Y2AsSb (space group P3m1), at 3 GPa by N12-SX → calculated VBM–CBM gap 0.00 eV
rhombohedral Cu3Tl2SeS (space group R3m, #160) by DFT-PBEsol → lowest optical phonon frequency at Γ (imaginary shown as negative) 35.65 1/cm